Si2O3F2 (space group P321, trigonal) / DFT (PBE) / theoretical energy gap: 6.23 eV
Sr2TiTaO6 (space group I4/m, tetragonal) / r2SCAN meta-GGA / cell volume per atom: 12.5 Å^3/atom
La2RuOsSi2 (space group P-4m2, tetragonal) / r2SCAN meta-GGA / enthalpy of formation: -0.78 eV/atom
NaAl(CN2)2 (space group R-3m) / HSE06 hybrid DFT / theoretical energy gap: 5.09 eV